According to PBEsol, Au2CuSn3 (space group C2/m) has an enthalpy of formation of -0.2 eV/atom.

At the PET-OMAD-S (machine-learned potential) level, SrRh2Sn2 (space group I4/mmm) shows an enthalpy of formation of -0.6 eV/atom.

At the PET-MAD-S 1.6 (machine-learned potential) level, Ca6La3Al2GaN3 (space group C2/m) shows an enthalpy of formation of -0.8 eV/atom.

According to optPBE-vdW, BaSrZn2SiSn (space group P3m1) (remark: doubtful: it includes the strain energy of another functional's geometry) has an enthalpy of formation of -0.5 eV/atom.

At the SCAN+rVV10 level, In5Ga3S8 (space group Cm) (remark: doubtful: it includes the strain energy of another functional's geometry) shows an enthalpy of formation of -0.7 eV/atom.

At the OFR2 level, Mg2Sc2Zr (space group I4/mmm) (remark: doubtful: it includes the strain energy of another functional's geometry) shows an enthalpy of formation of -0.1 eV/atom.

According to PBEsol, Pd6AuZn2 (space group Fmmm) has an enthalpy of formation of -0.3 eV/atom.

According to LDA, CaHf4Zn5 (space group P4/mmm) (remark: doubtful: it includes the strain energy of another functional's geometry) has an enthalpy of formation of -0.1 eV/atom.

At the HSE06 level, Zn2Al3 (space group P-3m1) (remark: doubtful: it includes the strain energy of another functional's geometry) shows an enthalpy of formation of 0.1 eV/atom.

According to WC, Ga2AlAsSe3 (space group Cm) (remark: doubtful: it includes the strain energy of another functional's geometry) has an enthalpy of formation of -0.6 eV/atom.

According to HSE06, YSc2Ag3S6 (space group P31m) has an enthalpy of formation of -1.5 eV/atom.

At the HSE06 level, Zr2VAuN (space group P4/mmm) shows an enthalpy of formation of -1.0 eV/atom.

According to PET-MAD-S 1.6 (machine-learned potential), Mg4PtPdGe2 (space group P-6m2) has an enthalpy of formation of -0.5 eV/atom.

At the GAM level, CoVS3 (space group P2_1/m) (remark: doubtful: it includes the strain energy of another functional's geometry) shows an enthalpy of formation of -0.2 eV/atom.

According to HSE06, BaScAuSe3 (space group P2_1/m) has an enthalpy of formation of -1.6 eV/atom.

At the r2SCAN+rVV10 level, La2Fe2P2N (space group C2/m) (remark: doubtful: it includes the strain energy of another functional's geometry) shows an enthalpy of formation of -1.0 eV/atom.

According to r2SCAN, TlInTiF6 (space group Cm) has an enthalpy of formation of -2.9 eV/atom.

According to r2SCAN, SrCaMnBiO6 (space group Cm) has an enthalpy of formation of -2.3 eV/atom.

At the r2SCAN level, Y4NiPd3Si2 (space group Cm) shows an enthalpy of formation of -0.9 eV/atom.

According to SG4, W5Ag2 (space group C2/m) (remark: doubtful: it includes the strain energy of another functional's geometry) has an enthalpy of formation of 0.3 eV/atom.

At the r2SCAN+SOC level, HfTiTa2Ge2 (space group I4mm) (remark: doubtful: it includes the strain energy of another functional's geometry) shows an enthalpy of formation of -0.6 eV/atom.

At the HSE06 level, iron(II) pyrophosphate (Fe2P2O7) (space group C2/m) (remark: doubtful: it includes the strain energy of another functional's geometry) shows an enthalpy of formation of -2.1 eV/atom.

According to HSE06, TaNb2Mo9 (space group Immm) has an enthalpy of formation of -0.1 eV/atom.

According to r2SCAN+rVV10, CaPdGe (space group P2_1/c) has an enthalpy of formation of -0.8 eV/atom.

At the r2SCAN+D3(BJ) level, TaMoReS6 (space group Cm) shows an enthalpy of formation of -1.0 eV/atom.

According to rVV10, a freestanding sheet of Zr3S2Se4 (space group C2/m) (layer number N = 1) has an enthalpy of formation of -1.3 eV/atom.

At the LDA level, Ag2AsSe3 (space group Imm2) (remark: doubtful: it includes the strain energy of another functional's geometry) shows an enthalpy of formation of 0.0 eV/atom.

According to HSE06, ZrMoGe (space group Pnma) (remark: doubtful: it includes the strain energy of another functional's geometry) has an enthalpy of formation of -0.7 eV/atom.

According to PET-OMat-S (machine-learned potential), MoMnAs (space group F-43m) has an enthalpy of formation of -0.2 eV/atom.

According to SOGGA, Hf2TiSnTe2S6 (space group Pm) (remark: doubtful: it includes the strain energy of another functional's geometry) has an enthalpy of formation of -1.0 eV/atom.

At the MS2 level, CaMgW2O8 (space group I-4) shows an enthalpy of formation of -2.5 eV/atom.

According to SOGGA, AlNbO4 (space group C2/c) (remark: doubtful: it includes the strain energy of another functional's geometry) has an enthalpy of formation of -2.8 eV/atom.